Calculated properties

Compound; Case; Theory; Remark; Harmonic frequency ω [1/cm]; Harmonic wavenumber with deuterium substituted for hydrogen [1/cm]
β-Si3N4(0001) with 6.0 NH2/nm² and 6.0 NH/nm²; "band of the Si-N stretch of NH2 bonded to Si (mixed with the motion of the slab's own bonds; one mode per cell) at the reacting site after the step N-HfCl3* + N2H4 → N-HfCl2(NHNH2)* + HCl (earlier: HfCl4 binds at N-H and loses Cl as HCl), cell area 1.5 nm²"; r2SCAN+rVV10; "such values missed their lab check in r2SCAN+rVV10; the product may have lower forms"; 895; 842